Simulation summary

## Ge(100)-(2×1) with 0.5 ML OH and 0.5 ML H (one of each on every dimer, OH all on one side of the row), band of the O-H stretch of OH bonded to Ge (2 modes per cell) at the reacting site before the step O-H* + Hf(NMe2)4 → O-Hf(NMe2)3* + HNMe2, cell covering 1.3 square nanometres
r2SCAN+rVV10 results
harmonic band position averaged over modes with intensities as weights: 3759 1/cm
anharmonic wavenumber estimated from a Morse potential: 3570 1/cm
harmonic freq. (deuterated, H → D): 2736 1/cm